At the PBE+U level, KNa4CoO4 (Pmn21) shows an enthalpy of formation of -1.52 eV/atom.
According to AM05, Na6CS (R-3m, #166) has an enthalpy of formation of 0.24 eV/atom.
According to DFT (LDA), CdSnO2 (P4mm) has an enthalpy of formation of -1.16 eV/atom.
According to SevenNet-0 (machine-learned potential), ZrSi3O8 (C2, #5) has an enthalpy of formation of -2.89 eV/atom.
According to DFT (LDA), Pb2Cr2Te5 (P-3m1, #164) (remark: doubtful: it includes the strain energy of another functional's geometry) has an enthalpy of formation of 0.00 eV/atom.
According to SevenNet-0 (machine-learned potential), ErCoMnSi2 (I-4m2, #119) (remark: not the ground state) has an enthalpy of formation of -0.74 eV/atom.
At the PET-OMAD-S (machine-learned potential) level, HfTi2MoSi8 (Pm, #6) shows an enthalpy of formation of -0.57 eV/atom.
According to DFT-PBEsol, barium manganite (P6_3mc, #186) has an enthalpy of formation of -2.38 eV/atom.
According to DFT-PBE, Hf3ZrO8 (Pmm2) (remark: doubtful: it includes the strain energy of another functional's geometry) has an enthalpy of formation of -3.49 eV/atom.
At the PBE+U level, BaFeCrF7 (C2/c, #15) shows an enthalpy of formation of -3.26 eV/atom.
At the DFT-PBE level, Cs2PbMgBr6 (Pmm2, #25) shows an enthalpy of formation of -1.77 eV/atom.
At the revPBE level, ordered InCl0.5I0.5 (Amm2, #38) (remark: doubtful: it includes the strain energy of another functional's geometry) shows an enthalpy of formation of -0.62 eV/atom.